DFT results

Calculations on a film of bcc Li(100) on D022 NbGa₃(001) with r²SCAN+rVV10 yield a work of separation (WoS) of 2.23 J/m2, a shortest interfacial contact distance of 2.57 angstrom and a Φ(Li) − Φ(NbGa₃) of -1.53 eV.
Calculations on GaP/GaAs on GaAs0.125P0.875(001) with HSE06 + spin-orbit coupling yield a band offset CBM(GaAs) − CBM(GaP) of -0.00199 eV, a band offset VBM(GaP) − VBM(GaAs) of -0.680 eV, a computed Eg(GaP) of 2.15 eV and a computed Eg(GaAs) of 1.47 eV.
With r²SCAN+rVV10, we obtain for a film of cubic GaP(110) on rhombohedral MgTiO₃(011̄2) a work of separation (WoS) of 0.586 J/m2, a shortest interfacial contact distance of 1.93 angstrom and an interfacial dipole shift of 0.986 eV.
With r2SCAN meta-GGA, we obtain for Ga₈BiAs₇ [F4̄3m] a D_calc of 5.63 g cm⁻³, an energy above the convex hull of competing phases of 37 meV/atom and an E_coh per atom of 3.18 eV per atom.
Calculations on a film of bcc Mo(111) on hexagonal MoSe₂(0001) with r²SCAN+rVV10 yield a shortest interfacial contact distance of 2.51 angstrom and an interfacial dipole shift of -0.560 eV.
With r²SCAN+rVV10, we obtain for a film of L21 Co₂FeAl(110) on cubic SrTiO₃(110) (remark: this method failed a lab check: work of separation) a work of separation (WoS) of 1.17 J/m2.
With r2SCAN meta-GGA, we obtain for Hf2NiGa3 [Cm] a magnetic moment per atom of 0.00 μ_B/atom.
With r²SCAN+rVV10 with HSE06 band edges, we obtain for P-3m1 Mg3Sb2(10-11) on P63/mmc Li3As(10-11) a band offset VBM(Mg₃Sb₂) − VBM(Li₃As) of 0.558 eV and a band offset CBM(Mg₃Sb₂) − CBM(Li₃As) of -0.00616 eV.